| Crystal | Space group | Case | Method | Remark | Result |
|---|---|---|---|---|---|
| Pd6BiAs | R-3m | +1.5% uniaxial strain along [0001] | DFT-PBEsol | - | calculated band gap 0.00 eV |
| C6H14N4O4Te2 | P-1 | - | HSE06+D3(BJ) | doubtful | mean electron mass 3.17 electron masses |
| Zn2HgSe2Te | Cm | - | DFT-PBEsol | - | volume 26.1 Å³ per atom |
| MoBr4 | C2/m | +1.6% uniaxial strain along [001] | r²SCAN+rVV10 | - | largest spin moment on one atom 0.830 μB |
| ordered CdS0.25Se0.5Te0.25 | P4/mmm | - | OFR2 | - | calculated band gap 0.00 eV |
| SnC | P6_3mc | - | optB88-vdW | - | volume 16.8 Å³ per atom |
| Nd2MnReSi2 | P-4m2 | on the lattice of Nd2MnReGe2 | DFT-PBEsol | - | net moment 1.59 μB per atom |
| RuPdSb | F-43m | - | DFT-PBEsol | - | bulk modulus 167 GPa |
| Nb3MoN2 | P3m1 | - | DFT-HSE06 | without LO-TO splitting | top optical phonon 557 cm⁻¹ |
| PbGe2Cl6 | C2/m | -3% uniaxial strain along [100], other dimensions held | r²SCAN+rVV10 | - | hole mass (harmonic mean over directions) 1.998 m_e |
| Mn2Pd3Al | P4mm | - | DFT-PBEsol | - | density of states within about 0.2 eV of the Fermi level 0.533 states/eV per atom; spin polarisation near the Fermi level -11.48 %; largest spin moment on one atom 3.630 μB |
| B3N2As | Fmm2 | - | r²SCAN+D3(BJ) | - | energy of formation -0.36 eV per atom |
| SO2 | Aea2 | -0.8% uniaxial strain along [100] | rev-vdW-DF2 | - | calculated smallest direct gap 3.206 eV |
| ordered Ba0.5Sr0.5AuSF | P4mm | - | SevenNet-0 (machine-learned potential) | - | volume 20.6 Å³ per atom |
| CoTaMo4 | Cmmm | - | PBEsol+SOC | - | net moment 0.32 μB per atom |
| MnFePdNi5 | Amm2 | - | MACE-MPA-0 (machine-learned potential) | - | lowest optical phonon at the zone centre (negative if imaginary) 131.9 cm⁻¹ |
| W2AlC | P63/mmc | +1.12% shear strain between [11-20] and [0001] | DFT-r2SCAN | - | density of states within about 0.2 eV of the Fermi level 0.601 states/eV per atom; energy relative to the unstrained cell 0.730 meV/atom; shear stress 1.588 GPa |
| La2YCu3O6 | C2/m | - | BLYP | doubtful: it includes the strain energy of another functional's geometry | energy of formation -2.52 eV per atom |
| AgHSe | Cc | - | DFT-PBEsol | - | hole mass (harmonic mean over directions) 0.217 m_e; median energy of the optical transitions 3.795 eV |
| Ba5Mg | C2/m | - | HISS | - | elastic Debye temperature 117.4 K |
| V6CrGe | P-3 | - | vdW-DF3-opt1 | - | density of states within about 0.4 eV of the Fermi level 1.072 states/eV per atom |
| NbIrGa5 | P4/mmm | at 10 GPa | MGGAC | - | calculated band gap 0.00 eV |
| ordered YSc0.5In0.5N2 | Fmmm | - | DFT-HSE06 | - | density 6.174 g/cm³; mean distance to the nearest neighbour 2.325 Å; lattice constant a 6.708 Å; lattice constant b 9.519 Å; lattice constant c 13.26 Å |
| BaSrHgSi | F-43m | - | DFT-PBEsol | - | bulk modulus 36 GPa |